Calculated properties

- ordered Ga0.5Al0.5N in P3m1: DFT-r2SCAN (remark: without LO-TO splitting) highest Γ-point phonon frequency 720 cm^-1
- A15 V3As in Pm-3n: DFT-r2SCAN electrical resistivity of a square nanowire 8 nm wide at 300 K (r2SCAN, with any SOC correction) 99.9 micro-ohm cm, Drude scattering time τ at 300 K 12.61 fs, phonon contribution to the resistivity at 77 K from Ziman's formula with the r2SCAN functional and any spin-orbit coupling (SOC) correction 5.45 micro-ohm cm, r2SCAN plasma frequency 2.27 eV, (1/ρ)(dρ/dT) of the phonon-limited resistivity at 300 K in r2SCAN with any SOC correction 0.409 % per K, ratio of worst-direction to best-direction resistivity in r2SCAN, after any SOC correction 1.00
- TiCrSbO6 in P42nm: r2SCAN+U lowest optical phonon frequency at Γ 114 cm^-1
- Gd2Os3Al in P63/mmc: DFT-r2SCAN mass density 13.81 g/cm3, formation energy ΔE_cp relative to the most competing phases 5 meV per atom, cohesive energy per atom 6.33 eV per atom, DOS at E_F 0.59 per eV per atom
- double perovskite ErBa2SbO6, wavelength: 420: DFT-HSE06 HSE06 refractive index at 420 nm 1.96, optical birefringence at a wavelength of 420 nm based on the HSE06 electronic structure 0.000
- stannite GaZn2CuSe4, temperature: 300: DFT-HSE06 HSE06 lattice thermal conductivity κ_lat in the c direction at 300 K from the phonon Boltzmann equation 9.23 W/m·K
- Hf2Pd3Hg in P4mm: DFT-r2SCAN mass density 13.75 g/cm3, formation energy ΔE_cp relative to the most competing phases -43 meV per atom, cohesive energy per atom 4.94 eV per atom, DOS at E_F 0.37 per eV per atom
- LaCu2Sb2 in Cmcm: Meep, on r2SCAN image contrast of the mask's dense lines 93.1 %, mask ΔBF between two pitches 10.2 nm
- BeZn3O4 in I-42m: G0W0 with spin-orbit coupling calculated electronic band gap 3.98 eV
- face-centered cubic cobalt: r2SCAN, with independent particles imaginary part of the film's refractive index at 248 nm 2.24, n (film, λ = 248 nm) 0.89
- CaK2P2O6 in C2/m: DFT-r2SCAN calculated electronic band gap 5.71 eV
- CaZn(CO3)2 in R-3: DFT-r2SCAN shear modulus of elasticity 42 GPa, Young's modulus 111 GPa
- YZnAsO in P4/nmm: Boltzmann equation in r2SCAN+rVV10 Wigner coherence term as a fraction of the total lattice thermal conductivity at 300 K (r2SCAN, Boltzmann transport) 2.81 %, anisotropy factor κ_lat(max)/κ_lat(min) at T = 300 K from the BTE with the r2SCAN meta-GGA 2.05, lowest directional κ_L at 300 K (r2SCAN, phonon BTE) 3.44 W/m·K, mean relative phonon linewidth at 300 K (BTE, r2SCAN) 2.21 %, direction-averaged lattice thermal conductivity κ_L at 300 K from dispersion-corrected r2SCAN 5.83 W/m·K
- Pb7SCl12 in R-3: the Bethe-Salpeter equation (on r2SCAN's bands) BSE-calculated electron–hole binding energy of the lowest-lying spin-singlet exciton 0.411 eV, ΔE_ST 220.9 meV, lowest bright exciton oscillator strength for optimally polarised light 2.4 per nm³, total oscillator strength of the first bright excitonic transition 0.81 per nm³, energy difference ΔE between the first non-dark singlet state and the lowest singlet state 0.000 meV, E(first bright exciton) − E(S_1) 0.000 meV
- CsInI2 in R-3m, temperature: 600, bands: hse06, carriers: electrons, doping: 19: AMSET without the carriers' screening of phonons (r2SCAN's bands fitted to HSE06's, with spin-orbit coupling) n-type Seebeck coefficient S (10¹⁹ cm⁻³, 600 K, AMSET) -309 uV/K, AMSET power factor at 600 K and optimal electron doping 1.1 μW/(cm K²), AMSET-calculated best-axis power factor (PF) at 600 K, maximized over electron concentration 1.5 μW/(cm K²), thermoelectric power factor (PF) anisotropy ratio, best/worst axis, with electron doping optimised for the best axis (AMSET, T = 600 K) 10.3, zT_max (n-type, 600 K, assumed κ_lat) 0.06
- CrBaF7 in P21/c: DFT-r2SCAN shear modulus of elasticity 14 GPa, Young's modulus 36 GPa
- ordered Mg0.75Hg0.25Te in P-43m: Boltzmann equation in the hybrid HSE06 anisotropy factor κ_lat(max)/κ_lat(min) at T = 300 K from the BTE with the HSE06 hybrid functional 1.00, LTC in the most thermally resistive direction at 300 K from the phonon Boltzmann equation at the HSE06 level 3.01 W/m·K, mode-averaged phonon linewidth normalized by frequency at 300 K with the HSE06 hybrid functional 1.6 %, average lattice thermal conductivity at 300 K from the Boltzmann transport equation (HSE06) 3.01 W/m·K
- hexagonal FeGe in P6/mmm: r2SCAN, with independent particles imaginary part of the film's refractive index at 365 nm 2.27, n (film, λ = 365 nm) 2.75
- double perovskite strontium copper tellurate: DFT-r2SCAN bulk modulus B 133 GPa
- Mo4Y2O15 in P21/c: r2SCAN with the gap of HSE06, with independent particles imaginary part of the film's refractive index at 633 nm 0.00, n (film, λ = 633 nm) 2.01
- Cd2MgTe3 in Imm2, carriers: holes, per-atom: 0.05: DFT-r2SCAN superconducting critical temperature T_c at a hole concentration of 0.05 per atom in r2SCAN 0.0 K, r2SCAN superconducting transition temperature from anisotropic theory with 0.05 holes per atom 0.0 K, electron-phonon coupling strength calculated with r2SCAN at a hole concentration of 0.05 per atom 0.221, r2SCAN ω_ln for hole doping of 0.05 per atom 6.3 meV
- lithium tellurate in P21/c: r2SCAN+rVV10 mass density 4.62 g/cm3, formation energy ΔE_cp relative to the most competing phases 30 meV per atom, cohesive energy per atom 4.15 eV per atom; vs observed: Li2TeO4 (tetragonal, distorted inverse spinel, P4122): density 4.48 g/cm³ (measured density)
- Zn2Si2SbAs3 in C2: Boltzmann equation in r2SCAN Wigner coherence term as a fraction of the total lattice thermal conductivity at 300 K (r2SCAN, Boltzmann transport) 0.42 %, anisotropy factor κ_lat(max)/κ_lat(min) at T = 300 K from the BTE with the r2SCAN meta-GGA 1.11, lowest directional κ_L at 300 K (r2SCAN, phonon BTE) 15.78 W/m·K, mean relative phonon linewidth at 300 K (BTE, r2SCAN) 0.54 %, BTE-calculated mean phonon thermal conductivity κ_ph at 300 K using the r²SCAN functional 16.55 W/m·K
- Sn2O3 in R-3, temperature: 300: Boltzmann equation in the hybrid HSE06+D3 average lattice thermal conductivity at 300 K from the Boltzmann transport equation (HSE06) 18.94 W/m·K, mean ratio of phonon linewidth to phonon frequency at 300 K from the Boltzmann equation with HSE06 force constants 1.10 %, relative coherence contribution to the lattice thermal conductivity at 300 K (BTE, HSE06) 1.00 %